Simulation summary

[DFT-r2SCAN] Co4Fe3Ga (P4/mmm, No. 123): G = 115 GPa, Young's modulus of elasticity = 291 GPa
[DFT-r2SCAN] N2PrZr (R-3m, No. 166): G = 129 GPa, Young's modulus of elasticity = 318 GPa
[DFT-r2SCAN] BiGaPd5 (P4/mmm, No. 123): G = 48 GPa, Young's modulus of elasticity = 130 GPa
[r2SCAN+rVV10] AsSb2Te (R-3m, No. 166): G = 11 GPa, Young's modulus of elasticity = 31 GPa
[DFT-r2SCAN] MnSi2Sm (Cmcm, No. 63): G = 70 GPa, Young's modulus of elasticity = 167 GPa
[r2SCAN+rVV10] Li5S4Y (C2/m, No. 12): G = 34 GPa, Young's modulus of elasticity = 84 GPa
[r2SCAN+U] AgCrO4 (P-1, No. 2): G = 18 GPa, Young's modulus of elasticity = 45 GPa
[DFT-r2SCAN] MoNiTi3 (R3m, No. 160): G = 64 GPa, Young's modulus of elasticity = 169 GPa